Computed values

With r2SCAN meta-GGA, we obtain for HfTa2SiC4 in P3m1 a volume per atom of 13.5 Å3/atom.
With DFT (PBEsol), we obtain for Fe7Co2Al3 in C2/m an electronic density of states near the Fermi level (within about 0.4 eV) of 0.832 states/eV per atom, a DOS spin polarization near EF of -15.03 %, a highest spin magnetic moment among all atomic sites of 2.483 Bohr magnetons and a ΔE relative to the Immm ordered structure (67% unlike pairs) of -81.09 meV per atom.
Calculations on MnCoB2 in #26 with HSE06 hybrid DFT (remark: doubtful: it includes the strain energy of another functional's geometry) yield an E_f of -0.04 eV per atom.
With r2SCAN meta-GGA, we obtain for Lu2Al3P3S3 in #25 a volume per atom of 24.9 Å3/atom.
With HISS, we obtain for Mn4Rh4CoIr3Si4 in #215 a net magnetization of 1.26 μB per atom.
With HISS, we obtain for CuGa2Te4 in #40 an electronic density of states near the Fermi level (within about 0.4 eV) of 0.320 states/eV per atom.
With PBEsol+DMFT, we obtain for FeCoPt in P63/mmc (at 3 GPa) a largest persistent d-electron local moment in the paramagnet of 2.494 Bohr magnetons and a highest instantaneous on-site magnetic moment of the d electrons of 2.742 Bohr magnetons.
With HSE06 hybrid DFT, we obtain for SnGe3 in I-42d (remark: doubtful: it includes the strain energy of another functional's geometry) an E_f of 0.03 eV per atom.
Calculations on Cd3Hg3TeS3Se2 in #8 with Stillinger-Weber (force field) yield a shear modulus (VRH average) of 25.94 GPa, a Hill-averaged Young's modulus of 67.36 GPa, a Poisson's ratio νH in the Hill approximation of 0.298, a polycrystalline longitudinal sound velocity of 3.667 km/s, a transverse acoustic velocity vT in polycrystalline form of 1.967 km/s and an elastic Debye temperature θD of 217.3 K.
In experiments on CaTiO3 (orthorhombic perovskite, Pnma), the smallest direct gap is 3.5 eV (Gamma-Gamma, approximate). With DFT-LDA, we obtain for CaTiO3 in #99 a calculated minimum direct energy gap of 2.853 eV.
Calculations on pyrochlore La2Sn2O7 (-1.5% uniaxial strain along [110]) with DFT (PBEsol) yield a strain energy of 2.264 meV per atom and a longitudinal stress in uniaxial tension (+) or compression (−) of -3.315 GPa.
Calculations on Pd2Ag2Sn3 in Amm2 with PET-OMat-S (machine-learned potential) yield a bulk modulus of 66 GPa.